Task: estimate the detailed balance with unit sticking on rev-vdW-DF2 result for adsorbed HBr on the Al-terminated ZrAl3(110) slab in the D0₂₃ structure (remark: this method missed its lab check on binding energies).
Answer: log10 of the desorption rate constant in s⁻¹ (200 °C) 11.3, log10 of the desorption rate constant in s⁻¹ (300 °C) 11.7 and log10 of the desorption rate constant in s⁻¹ (400 °C) 12.0